PET-MAD-S 1.6 (machine-learned potential) run on CMoNbRu (P-6m2), Ta incorporated on the Nb sublattice (Ta_Nb), 1 in every 8 substituted finished: substitution energy = -0.22 eV
DFT (r2SCAN) run on CuGa₄Pt₃Y₂ (C222), Lu incorporated on the Y sublattice (Lu_Y), 1 in every 6 substituted finished: substitution energy = 0.36 eV
r²SCAN+SOC run on scheelite-type AsLaO₄, Sb incorporated on the As sublattice (Sb_As), 1 in every 10 substituted (remark: doubtful: it includes the strain energy of another functional's geometry) finished: substitution energy = 0.62 eV
DFT (PBEsol) run on Al₃Ba₂Ge₄Mg (C222), Ga incorporated on the Al sublattice (Ga_Al) (5-fold site), 1 in every 9 substituted finished: substitution energy = -0.03 eV
DFT (r2SCAN) run on zinc-blende InSb, S incorporated on the Sb sublattice (S_Sb), 1 in every 16 substituted finished: substitution energy = -0.26 eV
optB88-vdW run on Hf3NbS8 (P-3m1), As substituting for S (site 3 of 4), 1 in 24 (remark: doubtful: it includes the strain energy of another functional's geometry) finished: substitution energy = 3.01 eV
PET-MAD-S 1.6 (machine-learned potential) run on Ti2Mo2Ru (I4/mmm), Zr substituting for Ti, 1 in 10 finished: substitution energy = 0.48 eV
OFR2 run on NiAs-type AlAs, Se incorporated on the Al sublattice (Se_Al), 1 in every 18 substituted (remark: doubtful: it includes the strain energy of another functional's geometry) finished: substitution energy = 1.79 eV
DFT (r2SCAN) run on Cu₇O₁₂Sr (Im-3), Zn incorporated on the Cu sublattice (Zn_Cu) (4-fold site), 1 in every 14 substituted finished: substitution energy = -0.80 eV
DFT (r2SCAN) run on Al₄ScY₃ (P4/mmm), Zn incorporated on the Al sublattice (Zn_Al) (8-fold site), 1 in every 16 substituted finished: substitution energy = -0.04 eV
DFT (PBEsol) run on VPt7Ge2 (I4/mmm), Ti substituting for V, 1 in 5 finished: substitution energy = -1.76 eV
r²SCAN+SOC run on BaAuZn2Si (I4mm), Al substituting for Zn, 1 in 10 (remark: doubtful: it includes the strain energy of another functional's geometry) finished: substitution energy = -0.26 eV
MACE-MPA-0+D3(BJ) (machine-learned potential) run on CdHg₂SeTe₂ (I-4m2), Al incorporated on the Cd sublattice (Al_Cd), 1 in every 5 substituted finished: substitution energy = 0.18 eV
hybrid DFT (HSE06) run on HfPt9Zn2 (P4/mmm), Pd substituting for Pt (site 3 of 4), 1 in 18 finished: substitution energy = 0.10 eV
PET-OMat-S (machine-learned potential) run on Ca2GaAl (Cmcm), Si substituting for Al, 1 in 8 finished: substitution energy = 0.06 eV
PET-OMAD-S (machine-learned potential) run on KLi₂LuSb₂ (P-3m1), Mg incorporated on the Li sublattice (Mg_Li), 1 in every 18 substituted finished: substitution energy = 0.50 eV
DFT (LDA) run on VCo3 (Pm-3m), W substituting for Co, 1 in 24 (remark: doubtful: it includes the strain energy of another functional's geometry) finished: substitution energy = 1.19 eV
DFT (r2SCAN) run on Al₃As₆In₄P (R3m), Sn incorporated on the In sublattice (Sn_In) (site 1 of 4), 1 in every 12 substituted (remark: doubtful) finished: substitution energy = 1.36 eV
rMS-RPBEl run on Mg3Ir3ZnGa2 (P-62m), Ag substituting for Ir, 1 in 9 (remark: doubtful: it includes the strain energy of another functional's geometry) finished: substitution energy = 0.75 eV
DFT (PBEsol) run on C₃HfMoTa₂ (R3m), Ti incorporated on the Ta sublattice (Ti_Ta) (site 1 of 2), 1 in every 8 substituted finished: substitution energy = -0.47 eV
SevenNet-0+D3(BJ) (machine-learned potential) run on Cd₂HgSe₄Zn (Amm2), Sb incorporated on the Cd sublattice (Sb_Cd), 1 in every 8 substituted finished: substitution energy = 1.11 eV
DFT (PBEsol) run on AgAlS₂ (P3m1), Pb incorporated on the Al sublattice (Pb_Al), 1 in every 9 substituted finished: substitution energy = 3.00 eV
DFT (PBEsol) run on Cu₃PdSn₄Sr₂ (C222), Ca incorporated on the Sr sublattice (Ca_Sr), 1 in every 6 substituted finished: substitution energy = 0.21 eV
hybrid DFT (HSE06) run on ZrTi3N4 (I4/mmm), B substituting for N (next to 4 Ti and 2 Zr), 1 in 16 finished: substitution energy = 2.23 eV
DFT (LDA) run on Al2B3As3Sb2 (C2), Sn substituting for Al (site 2 of 2), 1 in 10 (remark: doubtful: it includes the strain energy of another functional's geometry) finished: substitution energy = 1.74 eV
DFT (r2SCAN) run on Ba2MgAg3Zn4 (C222), Ga substituting for Zn (site 1 of 3), 1 in 12 finished: substitution energy = -0.25 eV
optB88-vdW run on NbSe₃TeW (P3m1), As incorporated on the Te sublattice (As_Te) (site 2 of 2), 1 in every 6 substituted (remark: doubtful: it includes the strain energy of another functional's geometry) finished: substitution energy = 0.61 eV
DFT (r2SCAN) run on Sr2HfSnO6 (P21/c), Nb substituting for Hf, 1 in 4 (remark: doubtful) finished: substitution energy = 3.45 eV
r²SCAN+D3(BJ)-ATM run on GeO₄Zn₂ (R-3), Ga incorporated on the Ge sublattice (Ga_Ge), 1 in every 6 substituted finished: substitution energy = 2.02 eV
hybrid DFT (HSE06) run on BiPt₂Te₃ (P-3m1), Sb incorporated on the Bi sublattice (Sb_Bi), 1 in every 6 substituted finished: substitution energy = -0.10 eV
DFT (PBEsol) run on CaGeSr (P31m), Ba incorporated on the Sr sublattice (Ba_Sr), 1 in every 9 substituted finished: substitution energy = 0.10 eV
rev-vdW-DF2 run on Ge₂HfTa₂Zr (I4mm), vanadium incorporated on the Ta sublattice, 1 in every 10 substituted (remark: doubtful: it includes the strain energy of another functional's geometry) finished: substitution energy = -0.18 eV